Computed values

Calculations on a top La atom (originally bonded to 9 F) carrying 3 NH2 (the surface has 3 F fewer) on LaF<sub>3</sub>(0001) slab (lateral cell area of 1.33 nm²) with r²SCAN+rVV10 (remark: a state may be metastable) yield a La Bader charge of 2.30 e, a total Bader charge on the ligands of -2.08 e, a displacement of the La atom toward the vacuum of 0.08 Å, a shortest La–surface bond length of 2.47 Å and a no. of La-surface bonds left of 6.

Calculations on lanthanum on the hafnium site (La<sub>Hf</sub>) in HfO<sub>4</sub>Zr (#65) with DFT-r2SCAN yield a lanthanum Bader net charge at a total defect charge of +1 of 2.17 e.